First-principles data

Compound	Space group	Method	n_HSE06	HSE06 birefringence	lab value
Na2HfF6	P-31m	HSE06, on the structure from r2SCAN, of the electrons alone, at long wavelengths	1.396	0.005	-
CsHfO(AsO₄)	Pna2₁	HSE06, on the structure from r2SCAN, of the electrons alone, at long wavelengths	1.726	0.039	-
Na₃Sc(BO₃)₂	P-3	HSE06, on the structure from r2SCAN, of the electrons alone, at long wavelengths	1.624	0.107	-
CaSiF₆	R-3	HSE06, on the structure from r2SCAN+rVV10, of the electrons alone, at long wavelengths	1.385	0.006	-
eta-AlF₃	-	HSE06, on the structure from r2SCAN+rVV10, of the electrons alone, at long wavelengths	1.295	0.000	AlF3 (R-3c): refractive index 1.376
KSbTe₂	R-3m	HSE06, on the structure from r2SCAN+rVV10, of the electrons alone, at long wavelengths	3.422	1.411	-
CsZnPS₄	I-4	HSE06, on the structure from r2SCAN+rVV10, of the electrons alone, at long wavelengths	1.930	0.216	-
KMgPO₄	Pna2₁	HSE06, on the structure from r2SCAN+rVV10, of the electrons alone, at long wavelengths	1.508	0.018	-